Simulation summary

1. tetragonal BiOI (space group P4/nmm), sheet, 2 layers: PBE+D3 VBM depth below vacuum 6.27 eV
2. SrSiN₂ (space group P2₁/c, monoclinic), (010)-oriented surface, t_film = 10.9 Å: SCAN VBM depth below vacuum 3.75 eV
3. ordered Sn₀.₂₅Si₀.₂₅Ge₀.₅ (space group R3m, rhombohedral), (112̄0)-oriented surface, 4.1 Å thick hydrogen-passivated film: PBE+D3(BJ) VBM depth below vacuum 4.86 eV
4. ordered Sn₀.₅Ge₀.₅O₂ (space group I4̄m2, tetragonal), (100)-oriented surface, t_film = 5.9 Å: PBEsol VBM depth below vacuum 6.20 eV
5. Zr₂TiS₃Se₃ (space group R3, rhombohedral), atomically thin sheet, number of layers: 1: PBE+D3(BJ) VBM depth below vacuum 5.57 eV
6. beta-InSe, atomically thin sheet, 3 monolayers: optB86b-vdW VBM depth below vacuum 5.67 eV
7. Bi₃SbS₃Te₃, neutral vacant S site (Va_S) (next to 5 Bi and 1 Sb) in a sheet, 20 atoms per supercell: PBEsol (remark: doubtful) VBM depth below vacuum 4.84 eV
8. orthorhombic MgSiN₂, (100)-oriented surface, t_film = 13.2 Å: TPSS VBM depth below vacuum 4.75 eV
9. monoclinic KO₃Cl, (010)-oriented surface, t_film = 5.6 Å: r²SCAN VBM depth below vacuum 7.19 eV
10. AuLiTe₄ (space group P2/c, monoclinic), (010)-oriented surface, t_film = 13.1 Å: PBE+D3(BJ) VBM depth below vacuum 4.10 eV
11. hexagonal Gd₂O₃, (0001)-oriented surface, t_film = 11.7 Å: PBEsol VBM depth below vacuum 5.85 eV
12. Si2CN4 (space group Aea2), (100) surface, 11.0 Å film: PBEsol VBM depth below vacuum 6.61 eV
13. clinopyroxene MgGeO₃ (space group C2/c, monoclinic), (001)-oriented surface, t_film = 7.7 Å: HSE06@PBE VBM depth below vacuum 7.80 eV
14. GaAl₂P₃ (space group P3m1, trigonal), (112̄0)-oriented surface, t_film = 3.9 Å: revPBE VBM depth below vacuum 5.70 eV
15. Na3As-type Na₃P, (0001)-oriented surface, t_film = 13.2 Å: HSE06@PBE (remark: doubtful: the k-mesh, or the interpolation on it, may be too coarse) VBM depth below vacuum 3.08 eV
16. Al3P2As (space group Imm2), (100) surface, 3.9 Å film: HSE06 VBM depth below vacuum 6.41 eV
17. Bi2Te2S, sheet: PBE VBM depth below vacuum 5.49 eV
18. MgPbO₃ (space group R3c, rhombohedral), (112̄0)-oriented surface, t_film = 10.8 Å: PBEsol VBM depth below vacuum 6.97 eV
19. CdBiO2Cl, neutral Cd vacancy in a sheet, 20-atom cell: PBE0@PBE VBM depth below vacuum 8.09 eV
20. zinc-blende InAs (space group F-43m), (110) surface, 13.1 Å film: RPBE VBM depth below vacuum 4.78 eV; vs experimental value: ionisation energy 5.31 eV (single crystal, (110) face, 2.5e+15 carriers per cm³, 300 K, photoelectric emission)
21. NaInF₄ (space group R3̄m, rhombohedral), (112̄0)-oriented surface, t_film = 7.8 Å: PBE VBM depth below vacuum 8.11 eV
22. anti-CdCl2-type Cs2O (space group R-3m), (11-20) surface, 10.3 Å film: r²SCAN VBM depth below vacuum 2.17 eV
23. ScSbSeTe₂ (space group Cm, monoclinic), atomically thin sheet, 2 monolayers: LDA (remark: doubtful) VBM depth below vacuum 4.97 eV
24. SrCaSi (space group Pnma, orthorhombic), (100)-oriented surface, t_film = 8.1 Å: HSE06 VBM depth below vacuum 2.40 eV